First-principles data

Compound	Symmetry	System	Method	Remark	Result
SnGaF5	C2/c	Bi substituting for Sn, 1 in 4	MN15	doubtful	computed maximum bandgap in the neighbourhood of the Fermi energy 3.536 eV
HfTiMoSi6	P2	Ta substituting for Ti, 1 in 4	r2SCAN+SOC	-	DOS within ~0.4 eV of E_F 0.264 states/eV per atom
Ca2PbBr6	-	neutral Pb-on-Ca antisite in a sheet, 27-atom cell	PBEsol	-	ionization potential 6.93 eV
Sc2Pt5Ge	Pbam	Lu substituting for Sc, 1 in 8	r²SCAN	-	length of lattice vector a 5.666 Å; unit cell dimension b 11.32 Å; unit-cell edge length c 4.021 Å; average distance from the dopant site to its 12 nearest neighbors 2.887 Å; relative variation of the volume per atom 0.859 %
Mg₅PdIn₂	I4/mmm, No. 139	-	HSE06	doubtful: it includes the strain energy of another functional's geometry	Pd₃In–Mg₃In mixing energy (Pm-3m endmembers as reference) -52.30 meV per atom
La₂Pt₆Zn	-	(0001)-oriented film, ~12 Å thick, indexed on the ordered crystal's axes, outermost Pt replaced by Pd	mBEEF	-	workfunction 4.58 eV
RuPt(110) surface	P4/mmm, No. 123	5.7 Å thick film	PET-OMat-S (machine-learned potential)	-	E_surf 2.44 J/m²
Sn₄Ge₄Se₅Te₃	Pm, No. 6	nanosheet, 2 layers thick	r2SCAN+rVV10	doubtful	electron affinity χ 3.86 eV
CaRuRhC₂(100) surface	I-4m2, No. 119	7.4 Å thick film	rev-vdW-DF2	doubtful: it includes the strain energy of another functional's geometry	E_surf 1.68 J/m²
Sr₂PdAl	R3m, No. 160	-	PBEsol	-	lowest ω_opt(Γ) (< 0 if imaginary) 68.85 cm^-1
MoZn3	P63/mmc	(0001) surface, 4.4 Å film	SG4	doubtful: it includes the strain energy of another functional's geometry	E_surf 1.77 J/m²
NiAgCu₂	P4/mmm, No. 123	neutral V_Cu defect, 32-site supercell	MS0	-	DOS within ~0.4 eV of E_F 0.762 states/eV per atom
Ta6AlGe	Pm-3	neutral C interstitial, 32-atom cell, from the pure elements	r2SCAN+SOC	doubtful: it includes the strain energy of another functional's geometry	E_form 0.91 eV
BaPtZn3	Cmc21	(110) surface, 8.1 Å film	MS-PBEl	-	computed band-gap energy 0.00 eV
TaNb₃Al₁₂	P2/m, No. 10	neutral Nb_Al defect (site 6 of 6), relative to the pure elements, supercell of 32 atoms	rev-vdW-DF2	doubtful: it includes the strain energy of another functional's geometry	E_form 1.30 eV
Ca₃InN₃	Cmcm, No. 63	-	HSE06	-	computed band-gap energy 0.96 eV
HfTa₂TiSi₂	Pmc2₁, No. 26	-	PBEsol	-	formation enthalpy -0.70 eV atom⁻¹
SrRhZnIn(11-20) surface	R3m, No. 160	4.4 Å thick film	HSEsol	-	DOS within ~0.2 eV of E_F 0.504 states/eV per atom
Li₄NbFe₃O₁₂	P2, No. 3	neutral V_Fe defect (site 3 of 3), 40-site supercell	PBEsol	not the ground state	average displacement of first-nearest-neighbor atoms away from the defect site 0.186 Å; maximum atomic displacement in the host lattice 0.851 Å
HfZr₉Ga₆O₂	Amm2, No. 38	close dopant pair	PBEsol	-	DOS within ~0.4 eV of E_F 0.610 states/eV per atom; E(pair) − E(isolated defects) -0.002 eV
SrNa₂Se₂	P-3m1, No. 164	-	PBEsol+D3(BJ)	-	computed band-gap energy 2.42 eV
double perovskite NaLa₂RuO₆	-	Ca_Na defect, 1 of 4 replaced	r2SCAN+D3(BJ)-ATM	not the ground state	total spin magnetic moment of the cell 11 Bohr magnetons; maximum site-projected spin moment 1.717 Bohr magnetons
In3Te	R-3m	(11-20) surface, 4.1 Å film	r²SCAN	-	E_surf 0.34 J/m²
Ru₂PtGa₃(101) surface	P4/mmm, No. 123	8.6 Å thick film	r²SCAN	-	workfunction 4.09 eV
Ru₂IrSi₃(110) surface	P4/mmm, No. 123	8.3 Å thick film	TM	-	workfunction 4.93 eV
RuPt₈	I4/mmm, No. 139	-	HSE06	-	DOS within ~0.2 eV of E_F 1.186 states/eV per atom
Nb₃W₅	Im-3m, No. 229	neutral Hᵢ defect, 32-site supercell	HISS	-	DOS within ~0.4 eV of E_F 0.399 states/eV per atom
TiCu2Al	Fm-3m	Fe substituting for Ti, 1 in 8	OFR2	doubtful: it includes the strain energy of another functional's geometry	energy of substitution 1.43 eV
CoB (cobalt monoboride)	I4₁/amd, No. 141	(110) surface plane, 6.2 Å thick film	SOGGA	-	workfunction 5.32 eV
RhPdAs	-	(10-10) film, about 11 Å thick (on the ordered crystal's own axes), with Pt for the outermost Pd	r²SCAN	-	workfunction 5.07 eV
In₃Ga₅P₅As₃	Pmm2, No. 25	neutral V_As defect (next to 4 In), 32-site supercell	HSE06	-	computed maximum bandgap in the neighbourhood of the Fermi energy 0.390 eV; computed highest occupied to lowest unoccupied eigenvalue gap 0.000 eV
CsMg₂Cd₂As₃	Pmmm, No. 47	neutral Cd_As defect (8-fold site), 32-site supercell	r²SCAN	doubtful	total spin magnetic moment of the cell 0.481 Bohr magnetons; maximum site-projected spin moment 0.045 Bohr magnetons